First-principles data

amorphous SiO2 surface with an OH density of 4.1 nm⁻², reaction O-H* + RuCp2 → O-Ru(C5H5)* + CpH (RuCp2 = bis(cyclopentadienyl)ruthenium) at a full inhibitor layer of butylphosphonic acid (bound by BuPO3H2 + OH* → PC4H10O3* + H2O; 3.4 per nm²), supercell area 1.45 nm², p_gas = 10 Pa / transition-state theory on HSE06-D3(BJ)//r2SCAN+rVV10 (remark: not checked against measurements; a structure isn't fully relaxed; from a constrained structure, not a true saddle; one patch of a glass that a learned potential made; the slab has a lower form; with estimated vibrations) / base-10 logarithm of the unimolecular rate constant from the adsorbed state in s⁻¹ at 250 °C: -57.0